Calculated properties

* orthorhombic GaAl3N2Sb2 (#35): r2SCAN+SOC density of states within about 0.4 eV of the Fermi energy 0.202 states/eV per atom
* tetragonal NbMo4 (#87), (101) facet, 8.6 Å slab: DFT-HSE06 calculated band gap 0.00 eV
* orthorhombic HfPt2Cu (#59): BEEF-vdW (remark: doubtful: it includes the strain energy of another functional's geometry) formation energy from the elements -0.84 eV/atom
* orthorhombic NbRh (#51), Pt atom occupying a Rh lattice site (Pt_Rh) (site 2 of 2), 1 out of 12: BEEF-vdW density of states within about 0.4 eV of the Fermi energy 0.886 states/eV per atom
* orthorhombic RbNaCdTe2 (#66): DFT-r2SCAN bulk modulus 15 GPa
* monoclinic In4Ga2As3Sb3 (#6): OFR2 density of states within about 0.4 eV of the Fermi energy 0.066 states/eV per atom
* tetragonal In4AlP3Sb2 (#119), (100) facet, 8.6 Å slab: DFT-r2SCAN E_vac − E_CBM 3.84 eV
* monoclinic Co5Ga (#12): DFT (LDA) density of states within about 0.4 eV of the Fermi energy 1.293 states/eV per atom, spin polarization ratio near the Fermi energy -50.83 %, largest atomic spin magnetic moment 1.458 Bohr magnetons
* tetragonal BaRhAl6 (#123), neutral interstitial Rh (Rh_i), supercell size: 32 atoms, reference: pure elements: DFT (LDA) (remark: doubtful: it includes the strain energy of another functional's geometry) ΔEf -1.80 eV
* orthorhombic TaMoW2B2 (#65): BEEF-vdW (remark: doubtful: it includes the strain energy of another functional's geometry) ΔE_mix vs. P4/mbm TaWB and P4/mbm MoWB -8.236 meV/atom
* 2H-BaNiO3 (#194), (11-20) facet, 11.2 Å slab: optB88-vdW (remark: doubtful: it includes the strain energy of another functional's geometry) E_surf 1.24 J m⁻²
* RhPd3As8 (R-3), (0001) surface, 6.9 Å film: r2SCAN-L (remark: doubtful: it includes the strain energy of another functional's geometry) E_surf 1.21 J m⁻²